DFT results

AgCuZnSnTe4(103) surface in I-4, #82 | r2SCAN+rVV10 | surface energy γ: 0.51 J/m2
InAlSb2(101) surface in I-42d, #122 | r2SCAN | surface energy γ: 0.65 J/m2
tetragonal LaOF(001) surface in P4/nmm, #129 | r2SCAN | surface energy γ: 0.87 J/m2
Li12Pt9Al26Si(01-11) surface in P-3m1, #164 | r2SCAN+rVV10 | surface energy γ: 1.20 J/m2